DFT results

Crystal	Symmetry	Case	Functional	Remark	DOS within ~0.4 eV of E_F [states/eV per atom]
orthorhombic TaWMo2Se8	No. 25	+3.38% shear strain between [100] and [001]	r2SCAN+rVV10	doubtful	0.258